DFT results

formula	symmetry	case	theory	result
BaZnGa$_{2}$Cd	I-4m2, no. 119	-	BLYP	density of states within about 0.2 eV of the Fermi level 0.405 states/eV per atom
HfCuPb	Pnma, no. 62	-	GGA-PBEsol	volume 18.9 Å³ per atom
Pt2Ni3Pb4	P3m1	-	GGA-PBEsol	volume 18.7 Å³ per atom
Mg2Zn3S5	Imm2	+0.5% uniaxial strain along [010]	GGA-PBEsol	volume 20.5 Å³ per atom